Compound, Symmetry, Case, Functional, Remark, Result
wurtzite CdS, P63mc, Pb on Cd's site, G0W0 from r2SCAN + r2SCAN+rVV10 relaxation energies, "spin-orbit coupling matters here, and is left out; not converged with the cell's size; not checked against measurements", transition level above valence band (+2/+1) 0.56 eV; transition level above valence band (+1/0) 0.98 eV
monoclinic HfO2, P21/c, "F on O's site next to Si on Hf's site, charge 0, spin 1/2, on the O site with 3 Hf at a mean 2.08 Å, about C1 symmetry, nucleus: O with 1 Si at 1.72 Å and 2 Hf at 2.12 to 2.13 Å, 1.72 Å from the atom with the most spin", DD-PBE0 on HSE06 geometries, -, isotropic ¹⁷O hyperfine coupling a -34.3 MHz; axial ¹⁷O hyperfine coupling b (A∥ = a + 2b) -8.15 MHz; net spin on the atom (in its Voronoi cell) 0.049 electrons
"aqueous conversion of [Fe(C2H8N2)3]³⁺ (octahedral, doublet, ligand bound by 6 amine N) to [Fe(C2H8N2)3]³⁺ (octahedral, sextet, ligand bound by 6 amine N)", -, "ligand, in any protonation state: ethylenediamine", LC-ωPBE-D3(BJ)/SMD//B3LYP-D4 with no outer waters, not checked against measurements, standard Gibbs energy change at 25 °C 39.2 kJ/mol
single Y atom adsorbed on Ti(0001), -, -, PBEsol, the program warned about an electronic state, distance to the nearest Ti atom (at the easiest hop's saddle) 2.83 Å; height above the clean surface's outermost atom (at the easiest hop's saddle) 2.28 Å; magnitude of its Hirshfeld spin moment (at the easiest hop's saddle) 0.01 μB
α-cristobalite SiO₂(101) with a single-silanol density of 4.9 nm⁻², -, "band of the torsion of OH bonded to Si (one mode per cell) at the reacting site after the step O-H* + SiMe3(OEt) → O-SiMe2(OEt)* + CH4, computational cell 1.6 nm² in area", rev-vdW-DF2, "not checked against measurements; the product may have lower forms; less sure, as it couples to atoms that were held", "infrared intensity (per cell, field normal to the surface) 4.1 km/mol"
cubic CaF₂, -, "H in an interstitial position paired with substitutional Na on the Ca site, in the q = 0 charge state", r2SCAN, -, Bader charge of F (mean over 2 atoms 1.6 Å from the defect's centre) -0.81 e; Bader charge of F (mean over 4 atoms 2.5 Å from the defect's centre) -0.85 e; Bader charge of F (mean over 2 atoms 3.1 Å from the defect's centre) -0.84 e; Bader charge of Ca (one atom 3.4 Å from the defect's centre) 1.68 e; Bader charge of Ca (one atom 3.5 Å from the defect's centre) 1.70 e; Bader charge of F (mean over 4 atoms 3.9 Å from the defect's centre) -0.85 e
the aqueous cleavage of the Ge-Ge bond of Ge(GeH3)(OH)2-GeH3 (a cluster model of germanium) by water, -, "4 further explicit waters, in pure water, associative path", PBE0-D3(BJ)/SMD//B3LYP-D4, this method missed its lab check; the change with temperature is unreliable; ωB97M-V's barriers for Ge and SiGe are far above those from measured etch rates, "log10 of the Eyring rate per bond in s⁻¹ (80 °C, in pure water) -7.7; log10 of the Eyring rate per bond in s⁻¹ (160 °C, in pure water) -5.8"
"clean Si0.75Ge0.25(001)-2×1, strained to the lattice of Si (−1.0%)", -, "reaction Ga (adatom) + Si (top layer) → Ga (top layer) + Si (adatom) (an adatom's exchange into the top layer), 2.36 nm² cell", RPBE//r2SCAN+rVV10, not checked against measurements; a bare dimer is flat rather than buckled in some state; one random arrangement of the alloy, reaction energy 0.69 eV
a-In–Ga–Zn–O with cation ratio In:Ga:Zn = 3:1:1, -, "In atom (bonded to 5 O at 2.07 to 2.29 Å), undefected host, quenched structure no. 8", LAK on r2SCAN geometries, "such values missed their lab check, which had only other elements; a learned potential made the glass", quadrupole coupling C_Q of ¹¹⁵In -177 MHz
A-type La₂O₃, -, "substitutional Fe on the La site, charge +3, spin 2, about C1 symmetry, nucleus: La with 7 O at 2.32 to 2.79 Å, 3.44 Å from the atom with the most spin", DD-PBE0 on HSE06 geometries, "hardly checked against measurements for such a metal; this charge is never the stable one; a lower, rearranged state exists; the isotropic part lacks core polarization", isotropic ¹³⁹La hyperfine coupling a 11.0 MHz; axial ¹³⁹La hyperfine coupling b (A∥ = a + 2b) 1.89 MHz
substitutional Cu on the Al sublattice at the Al₃Sc(111)/N-terminated wurtzite AlN(000-1) coincidence interface, -, "on the most strongly compressed Al site, 1.16 nm²/solute, 4:13 matched surface cells, rotated 13.9°, AlN strained by 3.2%/3.2%", r2SCAN, "not checked against measurements; an idealized interface, with no sites tried inside the AlN", segregation energy from a substitutional site in bulk Al3Sc (negative if bound) 0.20 eV
"free-standing ZrO₂ slab (parent phase: tetragonal P42/nmc, orientation: (101), cation layers: 6)", -, "indexed on a 3.6 × 3.6 × 5.2 Å cell, clean, co-doped with 1 Ta for Zr and 1 N for O per 45 Å² cell in the second cation layer", r2SCAN on r2SCAN+rVV10 geometries, not checked against measurements, solution energy (taking up monoclinic TaON and giving off monoclinic ZrO2) 0.420 eV per Ta; change on doping in the vacuum-level step (face near the dopants minus far face) -0.81 eV
zinc-blende Si₀.₅Ge₀.₅, -, "substitutional Fe on the Si site, an ordered alloy, charge -1, spin 5/2, about Td symmetry, nucleus: Si with 4 Ge at 2.39 to 2.40 Å, 3.93 Å from the atom with the most spin, mean of 12 alike", DD-PBE0 on HSE06 geometries, the ground state is unsure; the isotropic part lacks core polarization, isotropic ²⁹Si hyperfine coupling a -4.73 MHz; axial ²⁹Si hyperfine coupling b (A∥ = a + 2b) -0.81 MHz
reaction H2* → 2 H* on Si-terminated PtSi(011) (axes b < a < c) precovered with 5.1 CH3 per nm², -, slab area 1.58 × 10⁻¹⁴ cm² per cell, rev-vdW-DF2, this method missed its lab check on clean surfaces' barriers, "activation barrier from the adsorbed reactant 0.77 eV; reverse activation barrier from the separately adsorbed products 0.63 eV; energy of the transition state relative to the gas-phase reactant 0.72 eV; energy of the transition state less that on the clean surface, both relative to the gas 0.35 eV"
CH₃CH₂I* dissociation to C₂H₅* + I* on PF₃/Mo(110) with 3.6 PF₃ species/nm², -, slab area 1.12 × 10⁻¹⁴ cm² per cell, RPBE//rev-vdW-DF2, not checked against measurements, reaction energy (each species adsorbed separately) -1.84 eV
"bare germanium (001) wafer surface, 2×1 reconstructed", -, "reaction H2S(g) → SH* + H* (dissociative adsorption) at neighbouring atoms of two dimers in one row (bare Ge and bare Ge), slab model with a 2.56 nm² lateral cell", r2SCAN+rVV10, -, length of the new S-Ge bond in the product 2.26 Å; length of the new H-Ge bond in the product 1.53 Å
non-crystalline In-Ga oxide of metal composition In:Ga = 1:5, -, "O atom (bonded to 3 Ga; 2.67 Å from the defect) at an O vacancy holding one H (charge +1; as H on metal; the missing O was bonded to 3 Ga; nearest metals Ga at 1.8 Å, Ga at 2.0 Å, Ga at 2.1 Å, Ga at 3.1 Å and Ga at 3.6 Å)", HSE06 on r2SCAN geometries, such values missed their lab check; a learned potential made the glass, quadrupole coupling C_Q of ¹⁷O 5.68 MHz
a-In–Ga–Zn–O with cation ratio In:Ga:Zn = 3:2:1, -, "O atom (bonded to 3 In and 1 Ga; 3.53 Å from the defect) at interstitial H (charge +1; as a hydroxyl; nearest metals Ga at 2.4 Å, In at 2.6 Å, Ga at 2.7 Å, Ga at 3.1 Å and Ga at 3.2 Å)", LAK on r2SCAN geometries, such values missed their lab check; a learned potential made the glass; includes a lasting rearrangement of the glass, quadrupole coupling C_Q of ¹⁷O 1.87 MHz
gas-phase ligand exchange MoO2(acac)2 + Al(CH3)3 → MoO2(acac)(CH3) + Al(acac)(CH3)2, -, acac: acetylacetonate, PBE0-D3(BJ)//ωB97X-D3(BJ), not checked against measurements, reaction enthalpy at 298 K -132.7 kJ/mol
Co(PF₂)(PF₃)* → Co(PF₂)* + PF₃* on Al/Co-terminated CoAl(110), -, -, harmonic transition-state theory on RPBE//rev-vdW-DF2, a ligand is bound by another atom than usual; the saddle has no imaginary mode on a rigid slab; an earlier saddle may be higher, "log10 of the backward rate constant in s⁻¹ (300 °C, per site at unit coverages) 9.2"
"H-saturated Si(100)-2×1 (two H per dimer, one on each Si)", -, "band of the bend of CH bonded to two C (the 6th highest in wavenumber of 7 such; one mode per cell) at the reacting site after the step Si-H* + CoCp2 → Si-C5H5* + CoH(C5H5), computational cell 1.2 nm² in area", PBEsol, the product may have lower forms, harmonic wavenumber 742 cm-1
"bare θ-TaN(0001), ending in Ta", -, "Cl atom (bonded to 3 Ta of the surface; one of 2 alike) of reacted HfCl4 (split into Cl2Hf (on Ta) and 2 × Cl (on Ta)), at a coverage of 1.12/nm²", r2SCAN+rVV10, "the surface is metastable, as it has a lower form; other products may be lower", shortest bond length Cl-Ta (to the surface) 2.49 Å; longest bond length Cl-Ta (to the surface) 2.57 Å; height above the adsorbate-free surface's top heavy atom 1.8 Å
a-In–Ga–Zn–O with cation ratio In:Ga:Zn = 1:3:6, -, H on metal at interstitial H (charge -1), HSE06 on r2SCAN geometries, "such values missed their lab check, which had only other elements; a learned potential made the glass; some sites include a lasting rearrangement of the glass; most sites probably have a lower form", size of the quadrupole coupling C_Q of ²H (mean over the 14 sites where it's bonded to 2 Zn) 0.057 MHz
"nickel adatom on a single layer of GaTe in vacuum, with no substrate", -, -, r2SCAN+rVV10, a further charge may be stable, most stable charge with Fermi level in mid gap 0.00 e
surface reaction NH_ad → H_ad + N_ad on Rh(211) in the presence of 9.4 coadsorbed NH per nm², -, slab area 1.07 × 10⁻¹⁴ cm² per cell, rev-vdW-DF2, "this method missed its lab check on clean surfaces' barriers; the layer rearranges into a higher form than its reference, and a lower one may exist", reverse activation barrier from the separately adsorbed products 0.55 eV
uncovered amorphous InGaZnO₄ surface, -, "one impact of a neutral 35 eV Ar atom, perpendicular incidence, impact site 0.1 Å from the centre of the largest hollow among the top atoms, path missing O (1.8 Å below the top) by 1.13 Å and Zn (2.4 Å below the top) by 1.83 Å, slab temperature 0 K", r2SCAN, "not checked against measurements; one trajectory, not a mean; a learned potential made the glass", "lasting energy change (of the relaxed slab and whatever left it, at rest, over the untouched slab and the free projectile) 3.16 eV"
a-TiSi₂O₆, -, "one Xe atom, lowest-energy site in one cell, centered 3.24 Å from the nearest atom of the pristine glass, shortest contact Xe–O 3.39 Å", r2SCAN on r2SCAN+rVV10 geometries, not checked against measurements; a learned potential made the glass; bonds of the glass change, "solution energy (from the free gas, negative if bound) 0.06 eV"
4H-SiC, -, "substitutional Ti on the Si site paired with substitutional F on the C site, 4H polytype, charge 0, spin 1/2, on the hexagonal site of Si and the quasi-cubic site of C, about Cs symmetry, nucleus: C with 4 Si at 1.85 to 1.89 Å, 3.53 Å from the atom with the most spin, mean of 2 alike", HSE06, -, principal ¹³C hyperfine value (smallest in size) 7.86 MHz; principal ¹³C hyperfine value (middle in size) 8.20 MHz; principal ¹³C hyperfine value (largest in size) 13.8 MHz; core-polarization part of the isotropic ¹³C hyperfine coupling -1.47 MHz
Cl on O's site in amorphous In-Ga-Zn oxide (In:Ga:Zn = 4:1:1), -, "at an O site originally bonded to Zn at 1.96 Å, In at 2.09 Å, In at 2.14 Å, In at 2.20 Å", HISS, a learned potential made the glass; not checked against measurements; one site in one model; includes a lasting rearrangement of the glass, "Fermi level, counted upwards from the conduction band minimum, at which the ion takes two electrons and parts into a neutral O vacancy and a distant ion (charge +1) 0.68 eV"
formation of PtH(CH₂CHCH₂)₂(CH₃O) from Pt(CH₂CHCH₂)₂ and CH₃OH by gas-phase oxidative addition, -, -, ωB97X-D3(BJ), -, Hirshfeld charge on the Pt in the first reactant 0.27 e; O-H distance (reacting bond in the second reactant) 0.96 Å; O-H Mayer bond order (reacting bond in the second reactant) 0.98; Hirshfeld charge on the O in the second reactant -0.26 e
the gas-phase insertion HfF4 + SiF2 → Hf(SiF3)F3, -, -, transition-state theory with Eckart tunneling on PW6B95-D3(BJ)//ωB97X-D3(BJ), "the same calculation in ωB97M-V missed its lab check on rates; a lower saddle may exist; part of the path wasn't followed, so the barrier may be higher; a far lower saddle may exist; overstated, as the saddle lies below the reactants; may be far slower at low pressure; another path may be far faster", "log10 of the rate constant in cm³ molecule⁻¹ s⁻¹ (100 °C, high-pressure limit) -12.7; log10 of the rate constant in cm³ molecule⁻¹ s⁻¹ (200 °C, high-pressure limit) -12.9; log10 of the rate constant in cm³ molecule⁻¹ s⁻¹ (300 °C, high-pressure limit) -13.0; log10 of the rate constant in cm³ molecule⁻¹ s⁻¹ (400 °C, high-pressure limit) -13.0"
anatase TiO₂, -, "Fe in an interstitial position, in the most stable geometry along its diffusion pathway", PBEsol, not checked against measurements, "relaxation volume (charge +3, Fermi level at the valence band top) 11.6 Å³; relaxation volume (charge +3, Fermi level at the conduction band bottom) 8.0 Å³"